Calculated properties

Task: estimate the GGA-PBEsol result for monoclinic Nb4Mo2Si3Ge (Cm, no. 8).
Answer: E_f -0.6 eV/atom

Q: What does r²SCAN+rVV10 give for rhombohedral Ge3Bi2Te6 (R-3m, no. 166) (+1.8% shear strain between [1-100] and [0001])?
A: The conduction-band effective mass is 0.12 m_e.

Q: What does r²SCAN give for tetragonal Hf2Ir2Co2InSn (P-4m2, no. 115)?
A: The E_f is -0.5 eV/atom.

Task: estimate the r²SCAN result for hexagonal MnNi6Cd (P-6m2, no. 187).
Answer: magnetic moment 0.9 μB per atom

Task: estimate the DFT-LDA result for tetragonal SrPbBi2 (P4/mmm, no. 123).
Answer: E_f -0.5 eV/atom

Q: What does HSE give for hexagonal V4C2SnGe (P-6m2, no. 187)?
A: The E_f is -0.5 eV/atom.

Task: estimate the r²SCAN result for orthorhombic Ru6Al5Sn (Cmmm, no. 65).
Answer: electronic density of states near the Fermi level (within about 0.4 eV) 0.668 states/eV per atom

Q: What does r²SCAN give for Ni2Ge (P63/mmc) (+0.8% uniaxial strain along [11-20])?
A: The calculated bandgap energy is 0.0 eV.

Task: estimate the GGA-PBEsol result for MoRuCo (P63/mmc) (+2.25% uniaxial strain along [1-100], other dimensions held).
Answer: electronic density of states near the Fermi level (within about 0.2 eV) 0.680 states/eV per atom, energy relative to the unstrained structure 9.950 meV atom⁻¹ and uniaxial stress (tension positive) 11.13 GPa

Q: What does optB88-vdW give for delta′-NbN (P63/mmc) (+1.5% uniaxial strain along [11-20])?
A: The electronic density of states near the Fermi level (within about 0.2 eV) is 0.217 states/eV per atom, the avg. Fermi velocity v_F is 4.355 10⁵ m/s, the energy relative to the unstrained structure is 3.590 meV atom⁻¹ and the uniaxial stress (tension positive) is 6.863 GPa.

Q: What does HSE12s give for trigonal Pt2Tl3 (P-3m1, no. 164) (remark: without LO-TO splitting)?
A: The ω_max(Γ) is 146 1/cm.

Q: What does SevenNet-l3i5 (machine-learned potential) give for tetragonal YGaSnSi (P4/mmm, no. 123)?
A: The volume per atom is 22 A^3/atom.

Task: estimate the PET-OMat-S (machine-learned potential) result for rhombohedral Fe7V6 (R-3m, no. 166) (remark: without LO-TO splitting).
Answer: ω_max(Γ) 379 1/cm

Q: What does r²SCAN give for Ag6ZnGa (P-6m2) (at 9 GPa)?
A: The unit-cell edge length a is 5.600 Å, the unit-cell edge length c is 4.573 Å, the volumetric mass density is 10.46 g/cm³, the average nearest-neighbor distance ⟨d_NN⟩ is 2.776 Å, the shortest center-to-vertex distance in the Zn coordination polyhedron is 2.789 Å and the longest center-to-vertex distance in the Zn coordination polyhedron is 2.800 Å.

Q: What does HSEsol give for CdPb2ZnO4 (Imm2) (at 2.5 GPa)?
A: The calculated smallest valence-to-conduction band gap at the same k-point is 2.322 eV.

Task: estimate the rev-vdW-DF2 result for rhombohedral Lu2CCl2 (R-3m, no. 166) (+2% uniaxial strain along [1-100], other dimensions held) (remark: doubtful).
Answer: conduction-band effective mass 0.48 m_e

Task: estimate the evGW0@r²SCAN result for monoclinic K6H4ClF (C2/m, no. 12).
Answer: calculated smallest valence-to-conduction band gap at the same k-point 6.799 eV

Task: estimate the evGW0@r²SCAN result for trigonal NaCaLaBr6 (P3, no. 143).
Answer: calculated smallest valence-to-conduction band gap at the same k-point 6.736 eV

Q: What does r²SCAN give for rhombohedral YZrTiNi9 (R3m, no. 160) (-1% biaxial strain in the (0001) plane)?
A: The unit-cell edge length a is 4.752 Å, the unit-cell edge length c is 23.64 Å, the volumetric mass density is 8.149 g/cm³, the average nearest-neighbor distance ⟨d_NN⟩ is 2.455 Å, the shortest center-to-vertex distance in the Ti coordination polyhedron is 2.668 Å and the longest center-to-vertex distance in the Ti coordination polyhedron is 3.220 Å.

Task: estimate the MACE-MPA-0+D3(BJ) (machine-learned potential) result for CuHg2InS4 (Pmn21).
Answer: incompressibility 61 GPa

Q: What does HSE give for tetragonal Pt2CuAl (P4/mmm, no. 123)?
A: The E_f is -0.8 eV/atom.

Task: estimate the sX-LDA result for SrGa2AsPO7 (R3).
Answer: calculated smallest valence-to-conduction band gap at the same k-point 4.523 eV

Task: estimate the r²SCAN result for orthorhombic SnGe3C6 (Imm2, no. 44).
Answer: volumetric mass density 5.901 g/cm³, average nearest-neighbor distance ⟨d_NN⟩ 1.845 Å, unit-cell edge length a 2.796 Å, cell parameter along the b axis 2.831 Å, unit-cell edge length c 29.06 Å and average distance from the C site to its 4 nearest neighbors 1.746 Å

Q: What does GFN1-xTB (tight binding) give for InAl2P3 (Imm2)?
A: The incompressibility is 69 GPa.